Simulation summary

We ran PET-OMAD-S (machine-learned potential) on Sc2ZrIn in P4/mmm, tetragonal (+2% isotropic strain within the (001) plane) (remark: doubtful: it relaxed to a cell whose proportions differ from the given one's by over 8%; without LO-TO splitting) and found that its highest zone-center phonon is 187 cm-1. When Na2PdH6 in Fm-3m (+2% uniaxial strain along [001]) is calculated with DFT-PBEsol, the calculated smallest direct gap is 3.517 eV. We ran PET-OMat-S (machine-learned potential) on Nb2CuCS2 in P3m1, trigonal (-1.5% biaxial strain in (11-20), no Poisson relaxation) and found that its lowest optical phonon at the zone centre (negative if imaginary) is 87.39 cm⁻¹. We ran AM05 on TaNi2Si2 in I4/mmm, tetragonal and found that its density of states within about 0.2 eV of the Fermi level is 0.490 states/eV per atom. We ran DFT-r2SCAN on Ti2NbV2Fe in C2/m, monoclinic (-4.5% biaxial strain in (100), no Poisson relaxation) and found that its energy relative to the unstrained cell is 82.95 meV/atom and its mean in-plane stress, positive in tension is -21.69 GPa. We ran DFT-HSE06 on YNaSTe in Cmmm, orthorhombic and found that its electron effective mass is 0.37 m_e. We ran DFT-HSE06 on Zn3S2Se in I-4m2 (-0.5% biaxial strain in the (100) plane) and found that its calculated band gap is 2.96 eV. We ran PET-MAD-S 1.6 (machine-learned potential) on AuPd4 in I4/mmm, tetragonal and found that its formation energy is 0.02 eV/atom. Experiment gives KN3 (I4/mcm) a static permittivity of 6.9. When tetragonal KN3 is calculated with DFT-PBEsol, the static dielectric constant is 5.8. When MgScNS in P4/mmm is calculated with PBEsol+D3(BJ)-ATM, the volume is 13.7 Å³/atom. We ran SevenNet-l3i5 (machine-learned potential) on Co2Sn3 in P-3m1, trigonal (remark: without LO-TO splitting) and found that its highest zone-center phonon is 155 cm-1. We ran DFT-HSE06 on CsCaH2F in P4/mmm, tetragonal and found that its electron effective mass is 0.43 m_e.